Calculated properties

According to HISS, a (10-10)-oriented surface of MnFeAs in P-62m (t_film = 10.7 Å) has a calculated band gap of 0.0 eV.

At the HSE06 level, beta-K2SO4-type Ba2SiO4 shows a calculated widest gap near the Fermi level of 6.465 eV and a calculated gap between filled and empty levels of 6.465 eV.

At the r²SCAN+SOC level, a V_Sb× center (site 1 of 3) in Sr2MgIr3Sb4 in P-4m2 (30 atoms per supercell) shows a density of states within about 0.4 eV of the Fermi level of 0.542 states/eV per atom.

According to r2SCAN, a (11-20)-oriented surface of CsPbTlCl6 in P312 (t_film = 7.2 Å) has a surface energy of 0.1 J/m2.